| compound | space group | system | method | remark | E_em for electron capture at q = +2 (vertical, if radiative) [eV] |
|---|---|---|---|---|---|
| monoclinic HfO2 | P21/c | N on O's site, on the O site with 3 Hf neighbours at a mean 2.08 Å, net spin 1 μB at charge +2 and 0 μB at charge +1, in a metastable form at charge +2 | DFT (r2SCAN) | one charge is never the lowest (negative U); such energies were too low in their lab check | 2.46 |